Relaxed structures from a DFT study of B on Sb's site in Al8SbAs7 (F-43m)

They can include metastable forms and reference structures, such as a clean host or a free molecule. Learned potentials proposed many of the starting structures, and made any amorphous part.

A periodic cell (Al32As28BSb3, charge -2), relaxed in r2SCAN:
64
Lattice="0 11.485 0 -11.485 0 0 0 0 11.485" pbc="T T T"
As -5.744 0.001 -0.001
As -8.691 2.798 0.026
As -2.801 8.687 0.006
Al -10.296 1.193 1.206
Al -1.19 10.298 1.184
Al -4.29 1.436 1.433
Al -1.437 4.285 1.43
Al -10.054 7.199 1.433
Al -7.206 10.054 1.43
Al -7.276 4.215 1.47
Al -4.213 7.277 1.463
As -8.685 0.015 2.803
As -11.476 2.804 2.801
As -0.011 8.689 2.795
As -2.8 11.479 2.795
As -5.75 2.869 2.868
As -8.62 5.74 2.869
As -2.866 5.751 2.863
As -5.739 8.624 2.861
Al -7.278 1.472 4.216
Al -10.017 4.21 4.213
Al -1.464 7.277 4.208
Al -4.212 10.023 4.206
Al -1.437 1.435 4.285
Al -4.31 4.312 4.305
Al -7.177 7.181 4.304
Al -10.054 10.052 4.285
Sb -5.743 0.001 5.741
As -0.003 0.001 5.74
As -8.629 2.861 5.745
As -2.873 2.869 5.744
As -5.748 5.742 5.742
Sb -0.001 5.742 5.741
As -8.62 8.617 5.744
As -2.866 8.623 5.732
Al -10.064 1.425 7.212
Al -7.185 4.305 7.178
Al -4.31 7.181 7.17
Al -1.436 10.054 7.199
Al -4.221 1.474 7.273
Al -1.475 4.215 7.27
Al -10.016 7.27 7.273
Al -7.274 10.014 7.27
As -5.753 2.861 8.623
As -8.628 5.738 8.622
As -2.874 5.741 8.614
As -5.749 8.616 8.616
As -2.808 0.016 8.678
As -0.033 2.799 8.685
As -11.476 8.681 8.679
As -8.691 11.457 8.685
Al -4.22 4.211 10.009
Al -1.437 7.197 10.05
Al -7.278 7.268 10.012
Al -4.29 10.052 10.049
Al -7.218 1.423 10.059
Al -10.064 4.271 10.058
Al -1.212 1.193 10.29
Al -10.297 10.276 10.29
B -11.478 0.011 11.472
As -2.808 2.805 11.467
Sb -5.743 5.743 11.482
As -0.003 5.743 11.484
As -8.685 8.681 11.469

A periodic cell (Al32As28BSb3), relaxed in r2SCAN with forces of up to 0.12 eV/Å left:
64
Lattice="0 11.485 0 -11.485 0 0 0 0 11.485" pbc="T T T"
As -2.817 8.67 0.004
Al -10.26 1.219 1.153
Al -1.236 10.25 1.216
Al -4.297 1.421 1.43
Al -1.437 4.291 1.425
Al -10.065 7.189 1.43
Al -7.193 10.047 1.426
Al -7.29 4.196 1.477
Al -4.207 7.277 1.481
As -0.002 2.775 2.766
As -0.027 8.677 2.787
As -8.71 11.482 2.767
As -2.809 11.46 2.787
As -5.752 2.857 2.856
As -8.629 5.735 2.856
As -2.874 5.733 2.867
As -5.751 8.611 2.868
Al -7.289 1.489 4.198
Al -9.995 4.197 4.197
Al -1.475 7.292 4.212
Al -4.192 10.01 4.213
Al -1.435 1.414 4.273
Al -4.322 4.304 4.302
Al -7.182 7.164 4.303
Al -10.072 10.05 4.272
As -8.643 2.844 5.742
As -2.871 2.857 5.717
As -5.75 5.735 5.734
Sb -0.021 5.72 5.727
As -8.629 8.616 5.718
Sb -5.766 11.466 5.726
As -0.003 11.482 5.733
As -2.867 8.618 5.752
Al -10.072 1.415 7.213
Al -7.185 4.303 7.158
Al -4.314 7.172 7.168
Al -1.42 10.067 7.204
Al -4.201 1.498 7.272
Al -1.493 4.203 7.275
Al -9.988 7.286 7.273
Al -7.283 9.994 7.275
As -5.765 2.856 8.604
As -8.633 5.721 8.605
As -2.873 5.746 8.607
As -5.741 8.613 8.607
As -2.811 0.012 8.683
As -0.046 2.79 8.68
As -11.476 8.679 8.685
As -8.696 11.443 8.68
Al -7.209 1.412 10.041
Al -4.214 4.219 9.991
Al -10.076 4.276 10.041
Al -7.268 7.271 9.991
Al -1.433 7.191 10.057
Al -4.296 10.053 10.056
Al -1.228 1.277 10.309
Al -10.204 10.261 10.313
B -0.056 11.434 11.439
As -8.695 2.791 11.478
As -2.833 2.813 11.467
Sb -5.764 5.723 11.48
As -0.005 5.736 11.477
As -8.674 8.654 11.469
As -5.751 11.481 11.478

A periodic cell (Al32As28BSb3, charge -1, atomic moments summing to 0.5 μB), relaxed in r2SCAN with forces of up to 0.25 eV/Å left:
64
Lattice="0 11.485 0 -11.485 0 0 0 0 11.485" pbc="T T T"
As -5.752 -0.001 0.001
Sb -5.752 5.737 0.002
As -0.006 5.737 0.002
As -8.668 8.66 0.002
As -2.817 8.67 0.001
Al -10.261 1.215 1.166
Al -1.234 10.256 1.211
Al -4.301 1.427 1.436
Al -1.448 4.298 1.435
Al -10.063 7.189 1.437
Al -7.188 10.042 1.436
Al -7.279 4.209 1.474
Al -4.221 7.268 1.474
As -0.009 2.781 2.778
As -0.019 8.678 2.801
As -8.703 11.478 2.782
As -2.812 11.473 2.801
As -5.758 2.86 2.866
As -8.63 5.73 2.865
As -2.878 5.748 2.875
As -5.743 8.61 2.876
Al -7.288 1.475 4.208
Al -10.012 4.198 4.207
Al -1.477 7.278 4.219
Al -4.213 10.012 4.217
Al -1.443 1.42 4.289
Al -4.321 4.306 4.308
Al -7.185 7.167 4.309
Al -10.07 10.045 4.288
As -0.005 -0.001 5.744
As -8.635 2.853 5.743
As -2.877 2.86 5.738
As -5.752 5.737 5.743
Sb -0.012 5.735 5.741
As -8.63 8.613 5.74
Sb -5.754 11.478 5.74
As -2.871 8.621 5.751
Al -10.069 1.423 7.213
Al -7.187 4.304 7.173
Al -4.317 7.174 7.176
Al -1.432 10.06 7.204
Al -4.215 1.479 7.279
Al -1.487 4.208 7.273
Al -10.01 7.277 7.282
Al -7.281 10.004 7.273
As -5.754 2.861 8.613
As -8.63 5.736 8.615
As -2.877 5.739 8.616
As -5.752 8.614 8.616
As -2.805 0.006 8.697
As -0.035 2.798 8.687
As 0.001 8.692 8.701
As -8.691 11.459 8.687
Al -7.205 1.421 10.048
Al -4.23 4.219 10.006
Al -10.071 4.283 10.048
Al -7.271 7.26 10.008
Al -1.439 7.186 10.058
Al -4.303 10.049 10.059
Al -1.232 1.259 10.315
Al -10.223 10.265 10.321
As -8.687 2.802 11.483
As -2.831 2.822 11.484
B -0.041 11.456 11.462

A periodic cell (Al64As56BSb7), relaxed in r2SCAN:
128
Lattice="-11.485 0 11.485 0 11.485 11.485 -11.485 11.485 0" pbc="T T T"
As -2.875 5.732 2.87
As -5.757 8.613 2.872
Al -4.313 4.306 4.309
Al -7.178 7.167 4.312
Al -10.049 10.053 4.261
Al -12.912 12.91 4.262
As -2.87 2.857 5.722
As -5.747 5.734 5.741
As -8.624 8.614 5.723
As -11.487 11.48 5.716
As -8.623 14.354 5.733
As -8.619 2.863 5.759
As -2.872 8.616 5.758
Al -7.178 4.308 7.175
Al -9.998 7.232 7.226
Al -4.316 7.167 7.169
Al -7.239 9.979 7.223
Al -12.912 10.06 7.156
Al -10.061 12.903 7.152
Al -15.734 12.968 7.233
Al -12.976 15.712 7.221
As -5.757 2.862 8.613
As -8.624 5.735 8.607
As -2.873 5.737 8.6
As -14.363 5.75 8.616
As -17.236 8.62 8.623
As -11.499 8.615 8.607
As -5.736 8.616 8.608
As -14.359 11.47 8.612
As -8.619 11.488 8.603
As -11.478 14.346 8.605
As -5.754 14.355 8.614
As -8.628 17.228 8.621
As -11.481 20.164 8.694
Al -10.055 4.284 10.048
Al -7.239 7.231 9.983
Al -9.992 9.981 9.984
Al -4.281 10.05 10.039
Al -12.983 12.974 9.986
Al -15.736 15.718 9.986
Al -12.928 18.667 10.04
Al -12.915 7.169 10.057
Al -15.808 10.061 10.064
Al -18.695 12.917 10.059
Al -7.173 12.905 10.052
Al -10.068 15.797 10.057
B -11.493 0.06 11.497
As -8.675 2.822 11.498
As -11.493 5.731 11.482
As -14.363 8.613 11.479
As -8.62 8.609 11.49
As -17.249 11.482 11.489
Sb -11.487 11.483 11.486
As -5.734 11.482 11.476
As -14.36 14.348 11.493
As -8.618 14.352 11.472
Sb -17.226 17.229 11.492
As -11.49 17.232 11.486
Sb -5.755 17.229 11.475
As -14.287 20.16 11.484
As -8.688 20.16 11.483
Al -12.67 21.685 12.649
Al -21.733 12.716 12.699
Al -12.922 4.279 12.918
Al -10.071 7.168 12.909
Al -18.698 10.05 12.928
Al -7.174 10.062 12.904
Al -15.807 12.902 12.913
Al -4.282 12.914 12.906
Al -12.915 15.797 12.911
Al -10.05 18.669 12.928
Al -15.741 7.229 12.981
Al -12.985 9.981 12.984
Al -9.992 12.977 12.982
Al -18.758 15.693 12.968
Al -7.238 15.716 12.981
Al -15.697 18.753 12.954
As -5.749 8.618 14.344
As -20.168 11.511 14.283
As -2.789 11.47 14.258
As -22.955 14.302 14.292
As -17.229 14.351 14.349
As -14.359 17.228 14.345
As -11.498 20.159 14.279
As -8.623 5.753 14.352
As -11.484 8.612 14.365
As -14.36 11.488 14.363
As -8.621 11.473 14.359
As -11.499 14.35 14.361
As -5.733 14.345 14.355
As -8.618 17.221 14.363
Al -12.986 7.228 15.739
Al -15.74 9.977 15.74
Al -18.76 12.955 15.69
Al -7.241 12.97 15.735
Al -21.492 15.691 15.691
Al -9.998 15.716 15.743
Al -12.967 18.751 15.685
Al -15.691 21.471 15.674
Al -10.07 10.062 15.811
Al -12.917 12.906 15.812
Al -15.799 15.793 15.793
Al -18.665 18.661 15.797
As -8.625 8.623 17.235
Sb -17.23 11.503 17.226
As -14.36 14.353 17.23
Sb -22.955 17.233 17.231
As -17.235 17.229 17.225
Sb -11.511 17.23 17.221
As -14.359 20.105 17.216
Sb -17.231 22.952 17.228
As -11.491 11.486 17.253
Al -12.928 10.053 18.703
Al -10.062 12.919 18.702
Al -18.67 15.795 18.656
Al -15.803 18.661 18.655
Al -15.704 12.956 18.761
Al -12.974 15.691 18.759
Al -21.499 18.754 18.765
Al -18.776 21.473 18.777
As -14.292 11.511 20.171
As -11.507 14.304 20.16
As -20.193 22.96 20.195
Al -15.708 15.69 21.485
Al -18.768 18.75 21.493
Al -12.716 12.712 21.747
Al -21.793 21.693 21.801
As -14.302 14.304 22.954

A periodic cell (Al64As56BSb7, charge -1, atomic moments summing to 0.5 μB), relaxed in r2SCAN with forces of up to 0.15 eV/Å left:
128
Lattice="-11.485 0 11.485 0 11.485 11.485 -11.485 11.485 0" pbc="T T T"
As -8.673 8.667 0.012
As -5.732 2.861 2.873
As -8.608 5.734 2.886
As -2.863 5.734 2.871
As -5.743 8.619 2.876
Al -4.307 4.31 4.307
Al -7.171 7.177 4.312
Al -10.05 10.059 4.257
Al -12.903 12.914 4.254
As -2.862 2.855 5.713
As -5.734 5.746 5.739
As -8.623 8.62 5.719
As -11.483 11.483 5.718
As -8.616 2.862 5.765
As -2.862 8.619 5.761
Al -7.17 4.317 7.169
Al -9.995 7.238 7.22
Al -4.307 7.177 7.175
Al -7.241 9.991 7.223
Al -12.911 10.06 7.155
Al -10.058 12.912 7.154
Al -15.729 12.975 7.223
Al -12.975 15.723 7.217
As -5.746 2.864 8.603
As -8.618 5.74 8.603
As -2.868 5.733 8.6
As -17.237 8.623 8.622
As -11.494 8.615 8.604
As -5.74 8.619 8.607
As -14.354 11.475 8.607
As -8.619 11.491 8.605
As -11.475 14.352 8.607
As -5.751 14.353 8.612
As -8.624 17.233 8.622
As -20.196 11.475 8.727
As -11.479 20.17 8.706
Al -10.051 4.289 10.041
Al -7.237 7.237 9.986
Al -9.991 9.989 9.985
Al -4.287 10.054 10.039
Al -12.98 12.98 9.986
Al -15.734 15.731 9.986
Al -12.925 18.666 10.039
Al -12.913 7.168 10.051
Al -15.803 10.063 10.059
Al -18.684 12.929 10.053
Al -7.172 12.911 10.053
Al -10.062 15.802 10.059
B -11.499 0.057 11.495
As -8.663 2.829 11.49
As -11.487 5.732 11.479
As -14.358 8.611 11.475
As -8.618 8.612 11.493
As -2.815 8.661 11.474
As -17.239 11.489 11.484
Sb -11.486 11.483 11.486
As -5.732 11.486 11.48
As -14.356 14.353 11.493
As -8.614 14.356 11.477
Sb -17.226 17.228 11.49
As -11.482 17.237 11.489
Al -12.689 21.673 12.632
Al -21.709 12.732 12.679
Al -12.917 4.284 12.918
Al -10.068 7.17 12.911
Al -18.681 10.056 12.93
Al -7.174 10.066 12.907
Al -15.8 12.908 12.915
Al -4.281 12.922 12.911
Al -12.909 15.799 12.912
Al -10.041 18.668 12.936
Al -15.734 7.235 12.982
Al -12.982 9.986 12.984
Al -9.99 12.982 12.983
Al -18.751 15.707 12.969
Al -7.23 15.731 12.981
Al -15.704 18.752 12.959
As -14.261 22.951 14.245
As -5.747 8.62 14.345
As -20.162 11.509 14.276
As -22.948 14.294 14.276
As -14.356 17.225 14.344
As -11.497 20.157 14.273
As -8.622 5.749 14.352
As -11.479 8.615 14.367
As -14.353 11.489 14.365
As -8.618 11.478 14.365
As -17.229 14.348 14.351
As -11.492 14.353 14.365
Al -12.978 7.234 15.745
Al -15.732 9.992 15.747
Al -18.757 12.957 15.691
Al -7.235 12.977 15.743
Al -21.494 15.701 15.69
Al -9.992 15.728 15.749
Al -12.964 18.752 15.685
Al -15.689 21.486 15.674
Al -10.062 10.062 15.815
Al -12.914 12.912 15.813
Al -15.797 15.792 15.794
Al -18.664 18.663 15.796
As -8.621 8.62 17.242
Sb -17.228 11.503 17.228
As -20.104 14.354 17.213
As -14.359 14.351 17.235
Sb -22.948 17.23 17.231
As -17.232 17.229 17.226
Sb -11.506 17.227 17.224
As -14.354 20.105 17.21
Sb -17.228 22.948 17.228
As -11.486 11.488 17.252
Al -12.923 10.059 18.709
Al -10.061 12.922 18.709
Al -18.67 15.795 18.657
Al -15.801 18.669 18.653
Al -15.702 12.957 18.763
Al -12.97 15.701 18.76
Al -21.499 18.762 18.77
Al -18.775 21.49 18.778
As -14.364 17.233 20.095
As -14.291 11.508 20.178
As -11.508 14.298 20.17
Al -15.711 15.706 21.484
Al -18.759 18.754 21.495
Al -12.733 12.734 21.765
Al -21.764 21.692 21.825
As -14.308 14.311 22.958
Sb -17.231 17.231 22.961

A periodic cell (Al64As56BSb7, charge -2), relaxed in r2SCAN:
128
Lattice="-11.485 0 11.485 0 11.485 11.485 -11.485 11.485 0" pbc="T T T"
B -11.484 11.483 0.001
As -2.871 5.727 2.869
As -5.758 8.619 2.867
Al -4.315 4.309 4.313
Al -7.18 7.177 4.309
Al -10.052 10.053 4.264
Al -12.922 12.921 4.261
As -2.866 2.865 5.73
As -5.749 5.745 5.747
As -8.623 8.622 5.73
As -11.489 11.487 5.722
As -8.621 2.865 5.754
As -2.867 8.619 5.757
Al -7.179 4.307 7.178
Al -9.989 7.231 7.23
Al -4.311 7.176 7.179
Al -7.232 9.987 7.232
Al -12.914 10.057 7.159
Al -10.058 12.912 7.158
Al -15.742 12.983 7.229
Al -12.986 15.74 7.231
As -5.755 2.865 8.621
As -8.622 5.731 8.62
As -2.866 5.756 8.622
As -11.495 8.61 8.611
As -5.732 8.62 8.622
As -14.361 11.477 8.609
As -8.611 11.495 8.611
As -11.478 14.359 8.609
Al -10.05 4.264 10.05
Al -7.232 7.23 9.988
Al -9.987 9.987 9.986
Al -18.708 12.921 10.05
Al -12.984 12.983 9.986
Al -15.741 15.74 9.988
Al -12.915 7.158 10.058
Al -15.812 10.056 10.056
Al -4.264 10.051 10.051
Al -7.158 12.912 10.058
Al -10.057 15.81 10.056
Al -12.92 18.708 10.051
As -11.487 5.722 11.486
As -14.364 8.608 11.478
As -8.613 8.609 11.494
As -17.249 11.484 11.483
Sb -11.488 11.483 11.486
As -5.722 11.485 11.488
As -20.175 14.282 11.507
As -14.362 14.358 11.493
As -8.611 14.359 11.476
Sb -17.228 17.229 11.506
As -11.484 17.247 11.483
As -14.282 20.175 11.506
Al -21.778 12.678 12.678
Al -12.678 21.777 12.679
Al -12.923 4.264 12.922
Al -10.059 7.158 12.914
Al -18.707 10.051 12.92
Al -7.16 10.057 12.913
Al -15.812 12.91 12.912
Al -4.262 12.921 12.921
Al -12.911 15.808 12.91
Al -10.052 18.708 12.918
Al -15.743 7.229 12.986
Al -12.987 9.984 12.986
Al -9.989 12.983 12.982
Al -18.767 15.688 12.952
Al -7.233 15.74 12.984
Al -15.687 18.766 12.952
As -20.173 11.506 14.282
As -22.949 14.283 14.281
As -5.732 14.349 14.35
As -8.624 17.24 14.349
As -11.505 20.174 14.283
As -14.281 22.947 14.28
As -11.481 8.607 14.363
As -14.364 11.49 14.363
As -8.612 11.477 14.359
As -17.236 14.352 14.353
As -11.494 14.357 14.36
As -20.101 17.218 14.354
As -14.351 17.233 14.351
As -17.218 20.099 14.353
Al -12.987 7.227 15.742
Al -15.743 9.984 15.742
Al -18.766 12.952 15.688
Al -7.231 12.982 15.741
Al -21.502 15.688 15.689
Al -9.989 15.739 15.74
Al -12.953 18.766 15.687
Al -15.688 21.501 15.687
Al -10.058 10.056 15.811
Al -12.913 12.909 15.812
Al -15.789 15.789 15.789
Al -18.662 18.662 15.792
Sb -17.23 11.504 17.229
As -11.483 11.484 17.249
As -20.1 14.353 17.218
As -14.353 14.352 17.236
Sb -22.951 17.226 17.228
As -17.224 17.225 17.223
Sb -11.505 17.229 17.226
As -20.101 20.1 17.237
As -14.354 20.099 17.218
Sb -17.227 22.948 17.227
Al -12.921 10.051 18.707
Al -10.05 12.921 18.708
Al -18.661 15.793 18.66
Al -15.793 18.661 18.662
Al -15.688 12.952 18.766
Al -12.952 15.688 18.766
Al -21.504 18.767 18.767
Al -18.767 21.502 18.767
As -17.219 14.353 20.1
As -20.102 17.236 20.098
As -14.354 17.217 20.101
As -17.238 20.099 20.101
As -14.282 11.507 20.175
As -11.507 14.282 20.174
As -22.95 20.175 20.174
As -20.174 22.949 20.175
Al -15.689 15.688 21.502
Al -18.768 18.765 21.502
Al -12.676 12.678 21.779
Al -21.776 21.777 21.776
As -14.281 14.282 22.949
As -20.174 20.174 22.949
Sb -17.229 17.227 22.95

A periodic cell (Al64As56BSb7, charge -1, atomic moments summing to 0.5 μB), relaxed in r2SCAN with forces of up to 0.20 eV/Å left:
128
Lattice="-11.485 0 11.485 0 11.485 11.485 -11.485 11.485 0" pbc="T T T"
As -8.65 8.646 0.023
As -8.61 5.729 2.883
As -5.74 8.618 2.883
Al -12.904 12.91 4.242
Al -4.303 4.304 4.303
Al -7.169 7.167 4.312
Al -10.05 10.057 4.253
As -2.857 2.852 5.707
As -5.737 5.73 5.742
As -8.623 8.62 5.714
As -11.483 11.482 5.712
As -8.624 2.852 5.773
As -2.859 8.622 5.77
Al -7.174 4.302 7.178
Al -9.992 7.236 7.22
Al -4.307 7.167 7.173
Al -7.239 9.987 7.22
Al -12.912 10.058 7.155
Al -10.057 12.911 7.155
Al -15.731 12.973 7.216
Al -12.978 15.721 7.216
As -8.619 5.738 8.605
As -14.364 5.756 8.613
As -17.237 8.622 8.619
As -11.493 8.613 8.602
As -5.74 8.613 8.601
As -14.358 11.476 8.605
As -8.614 11.49 8.602
As -17.232 14.338 8.608
As -11.478 14.351 8.605
As -5.753 14.364 8.615
As -14.356 17.211 8.605
As -8.623 17.229 8.625
As -11.473 20.177 8.719
Al -10.049 4.289 10.044
Al -7.238 7.235 9.983
Al -9.995 9.992 9.981
Al -4.294 10.048 10.034
Al -12.981 12.976 9.984
Al -15.74 15.721 9.989
Al -12.929 18.664 10.037
Al -12.917 7.174 10.054
Al -15.806 10.06 10.056
Al -18.686 12.918 10.05
Al -7.169 12.909 10.052
Al -10.061 15.795 10.061
B -11.484 0.049 11.482
As -14.327 2.844 11.485
As -8.646 2.843 11.482
Sb -17.229 5.745 11.482
As -11.486 5.734 11.477
Sb -5.743 5.743 11.487
As -14.358 8.621 11.479
As -8.617 8.619 11.484
As -2.834 8.646 11.463
As -17.243 11.483 11.489
Sb -11.487 11.485 11.485
As -5.728 11.485 11.478
As -14.356 14.349 11.493
As -8.615 14.347 11.479
As -11.486 17.239 11.487
Al -21.685 12.749 12.642
Al -12.735 21.684 12.605
Al -12.918 4.29 12.917
Al -10.06 7.173 12.906
Al -18.676 10.049 12.936
Al -7.168 10.059 12.906
Al -15.804 12.909 12.915
Al -4.283 12.918 12.918
Al -12.91 15.796 12.912
Al -10.04 18.664 12.935
Al -15.731 7.237 12.983
Al -12.981 9.991 12.987
Al -9.991 12.975 12.987
Al -18.747 15.718 12.968
Al -7.231 15.723 12.98
Al -15.708 18.75 12.96
As -2.775 11.461 14.238
As -11.497 20.178 14.248
As -11.454 2.799 14.252
As -5.74 8.621 14.345
As -20.167 11.511 14.267
As -17.223 14.364 14.349
As -14.355 17.229 14.342
As -14.345 5.74 14.357
As -8.614 5.759 14.351
As -11.475 8.617 14.363
As -14.358 11.494 14.366
As -8.612 11.473 14.363
As -5.736 14.342 14.36
As -11.493 14.353 14.366
Al -12.977 7.24 15.745
Al -18.759 12.973 15.682
Al -7.237 12.974 15.748
Al -21.489 15.7 15.678
Al -12.967 18.768 15.671
Al -15.684 21.498 15.67
Al -15.73 9.992 15.752
Al -10.062 10.063 15.815
Al -12.918 12.915 15.816
Al -9.991 15.724 15.754
Al -15.792 15.8 15.797
Al -18.661 18.673 15.798
As -8.623 8.622 17.241
Sb -17.231 11.508 17.227
As -20.105 14.358 17.213
As -14.36 14.359 17.243
Sb -22.952 17.23 17.23
As -17.233 17.234 17.226
Sb -11.51 17.23 17.223
As -14.351 20.107 17.207
Sb -17.228 22.94 17.225
As -11.491 11.488 17.258
Al -12.92 10.06 18.718
Al -10.065 12.912 18.725
Al -18.671 15.8 18.655
Al -15.8 18.674 18.651
Al -15.703 12.971 18.771
Al -12.973 15.698 18.775
Al -21.494 18.769 18.779
Al -18.777 21.499 18.778
As -14.292 11.513 20.187
As -11.517 14.281 20.201
As -20.194 22.948 20.213
Al -15.714 15.716 21.484
Al -18.752 18.749 21.492
Al -12.777 12.749 21.814
Al -21.718 21.679 21.845

A periodic cell (Al32As28BSb3), relaxed in HSE06 with forces of up to 0.22 eV/Å left:
64
Lattice="0 11.485 0 -11.485 0 0 0 0 11.485" pbc="T T T"
As -2.837 8.649 0.001
Al -10.228 1.249 1.133
Al -1.265 10.222 1.224
Al -4.301 1.416 1.43
Al -1.448 4.301 1.424
Al -10.071 7.186 1.431
Al -7.183 10.038 1.425
Al -7.272 4.213 1.475
Al -4.23 7.255 1.486
As -0.021 2.772 2.761
As -0.028 8.662 2.798
As -8.711 11.465 2.763
As -2.825 11.459 2.799
As -5.751 2.855 2.854
As -8.631 5.735 2.854
As -2.877 5.734 2.872
As -5.751 8.608 2.872
Al -7.282 1.491 4.2
Al -9.993 4.202 4.199
Al -1.485 7.275 4.218
Al -4.212 10.001 4.219
Al -1.445 1.403 4.274
Al -4.321 4.302 4.306
Al -7.184 7.165 4.306
Al -10.083 10.041 4.273
As -8.641 2.845 5.736
As -2.866 2.855 5.721
As -5.749 5.737 5.733
Sb -0.018 5.728 5.729
As -8.632 8.62 5.721
Sb -5.759 11.468 5.728
As -0.004 11.482 5.733
As -2.868 8.618 5.753
Al -10.072 1.415 7.206
Al -7.182 4.304 7.157
Al -4.316 7.17 7.171
Al -1.421 10.067 7.199
Al -4.208 1.501 7.27
Al -1.489 4.21 7.267
Al -9.983 7.279 7.272
Al -7.275 9.997 7.267
As -5.757 2.862 8.601
As -8.624 5.73 8.602
As -2.871 5.744 8.607
As -5.743 8.615 8.607
As -2.809 0.001 8.688
As -0.026 2.806 8.671
As -0.001 8.68 8.69
As -8.68 11.46 8.671
Al -7.194 1.417 10.033
Al -4.23 4.228 9.991
Al -10.07 4.29 10.033
Al -7.257 7.257 9.992
Al -1.44 7.185 10.061
Al -4.301 10.046 10.059
Al -1.231 1.318 10.317
Al -10.166 10.26 10.323
B -0.079 11.413 11.438
As -8.672 2.813 11.455
As -2.849 2.829 11.48
Sb -5.754 5.733 11.477
As -0.006 5.734 11.477
As -8.658 8.639 11.481
As -5.752 11.479 11.477

A periodic cell (Al32As28BSb3, charge -1, net moment 1 μB), relaxed in HSE06:
64
Lattice="0 11.485 0 -11.485 0 0 0 0 11.485" pbc="T T T"
As -2.841 2.827 0.001
Sb -5.755 5.736 0.003
As -0.008 5.739 0.001
As -8.662 8.652 0.006
As -2.829 8.662 0.01
As -5.751 11.482 0
Al -10.235 1.235 1.145
Al -1.261 10.229 1.213
Al -4.3 1.422 1.44
Al -1.451 4.294 1.434
Al -10.068 7.19 1.441
Al -7.19 10.037 1.438
Al -7.279 4.211 1.483
Al -4.231 7.257 1.485
As -0.005 2.771 2.764
As -0.031 8.674 2.799
As -8.71 11.481 2.77
As -2.816 11.459 2.799
As -5.756 2.858 2.869
As -8.632 5.734 2.869
As -2.875 5.742 2.879
As -5.744 8.611 2.882
Al -7.293 1.474 4.207
Al -10.015 4.195 4.205
Al -1.485 7.271 4.223
Al -4.218 10.005 4.225
Al -1.444 1.412 4.277
Al -4.319 4.302 4.312
Al -7.188 7.17 4.313
Al -10.077 10.044 4.278
As -8.642 2.848 5.745
As -2.866 2.859 5.734
As -5.75 5.739 5.743
Sb -0.011 5.735 5.741
As -8.631 8.623 5.736
Sb -5.757 11.479 5.741
As -0.008 11.482 5.743
As -2.865 8.623 5.759
Al -10.074 1.418 7.219
Al -7.19 4.302 7.167
Al -4.315 7.175 7.177
Al -1.43 10.062 7.219
Al -4.216 1.48 7.271
Al -1.488 4.21 7.271
Al -10.01 7.277 7.275
Al -7.28 10.002 7.272
As -5.748 2.867 8.608
As -8.625 5.742 8.611
As -2.869 5.746 8.616
As -5.745 8.619 8.616
As -2.799 0.02 8.706
As -0.035 2.803 8.691
As -11.471 8.7 8.714
As -8.687 11.458 8.692
Al -7.196 1.425 10.04
Al -4.232 4.225 9.999
Al -10.068 4.291 10.041
Al -7.267 7.259 10
Al -1.44 7.196 10.06
Al -4.294 10.05 10.058
Al -1.247 1.287 10.32
Al -10.193 10.254 10.332
As -8.677 2.812 11.473
B -0.059 11.443 11.461

A periodic cell (Al32As28BSb3, charge -2), relaxed in HSE06:
64
Lattice="0 11.485 0 -11.485 0 0 0 0 11.485" pbc="T T T"
As -8.692 2.797 0.033
Sb -5.747 5.744 0.002
As -2.799 8.689 0.018
Al -10.298 1.192 1.205
Al -1.188 10.301 1.183
Al -4.28 1.431 1.428
Al -1.435 4.274 1.43
Al -10.058 7.21 1.428
Al -7.214 10.053 1.43
Al -7.276 4.212 1.476
Al -4.213 7.277 1.47
As -8.683 0.025 2.802
As -11.463 2.807 2.804
As -0.022 8.689 2.795
As -2.801 11.467 2.794
As -5.741 2.864 2.861
As -8.625 5.747 2.86
As -2.866 5.742 2.86
As -5.747 8.622 2.861
Al -7.275 1.479 4.215
Al -10.009 4.214 4.216
Al -1.476 7.277 4.207
Al -4.213 10.014 4.207
Al -1.435 1.431 4.274
Al -4.31 4.308 4.305
Al -7.182 7.178 4.305
Al -10.058 10.055 4.274
As -0.005 0 5.741
As -2.867 2.864 5.736
As -5.746 5.743 5.741
Sb -0.007 5.744 5.739
As -8.625 8.623 5.736
As -2.866 8.623 5.742
Sb -5.747 11.483 5.74
As -8.628 2.859 5.75
Al -10.065 1.425 7.218
Al -7.185 4.306 7.178
Al -4.31 7.178 7.177
Al -1.436 10.054 7.209
Al -4.221 1.479 7.27
Al -1.481 4.212 7.271
Al -10.009 7.268 7.27
Al -7.277 10.008 7.271
As -5.756 2.86 8.622
As -8.629 5.734 8.625
As -2.866 5.746 8.62
As -5.742 8.623 8.62
As -2.808 0.025 8.679
As -0.038 2.798 8.687
As -11.464 8.681 8.677
As -8.691 11.452 8.687
Al -4.222 4.214 10.005
Al -7.275 7.268 10.004
Al -7.223 1.426 10.059
Al -10.065 4.266 10.06
Al -1.435 7.21 10.052
Al -4.28 10.054 10.053
Al -1.21 1.192 10.292
Al -10.297 10.278 10.292
B -11.478 0.011 11.473
As -5.747 0 11.483
As -2.808 2.806 11.458
As -0.005 5.743 11.483
As -8.683 8.681 11.458
